First-principles data

## model SiOCH: methylated a-SiO2, 2.8 Si-CH3 nm⁻², 1.4 OH nm⁻², reaction O-H* + HfCp2Me2 → O-Hf(C5H5)2Me* + CH4 (HfCp2Me2 = bis(cyclopentadienyl)dimethylhafnium), 1.45 nm² cell
rev-vdW-DF2//r2SCAN+rVV10 results
remark: not checked against measurements; one patch of a glass that a learned potential made; the slab may have a lower form
energy of the adsorbed products relative to the separated reactants: -2.68 eV
energy of the separated products relative to the separated reactants: -2.53 eV
E_des of the gaseous product: 0.16 eV

## polar orthorhombic (Pca21) HfO2 with B on 6.25% of the cation sites and compensating vacancies on 1.56% of the O sites, stress-free, one quasi-random Hf30B2O63 cell, single domain, axis 1 the long one and 3 along the polarization as counted from fluorite
hybrid DFT (HSE06) results
remark: not checked against measurements
second-order elastic constant C44: 83 GPa
second-order elastic constant C55: 66 GPa
second-order elastic constant C66: 108 GPa

## zinc-blende GeSi [F-43m], Bi on Si's site
DFT (r2SCAN) results
net atomic charge of Bi from Bader analysis, defect charge state +1: 0.05 e

## amorphous indium gallium oxide with an atomic In:Ga ratio of 1:5, O atom (of a hydroxyl; neighbours Ga at 1.98 Å (which has 5 O), In at 2.29 Å (5 O), In at 2.57 Å (4 O); H at 0.976 Å; 0.98 Å from the defect) at interstitial H (charge -1; as a hydroxyl; nearest metals Ga at 2.6 Å, Ga at 2.6 Å, In at 2.8 Å, Ga at 3.1 Å and Ga at 3.1 Å)
LAK ΔSCF on r2SCAN geometries results
remark: a learned potential made the glass; metals trap two of the electrons, and in HSE06 such forms are almost never as stable as charge +1; without the cell's charged background, about 0.2 eV higher per unit of positive charge
O 1s XPS binding energy shift vs. the mean over O atoms in the defect-free film: 0.34 eV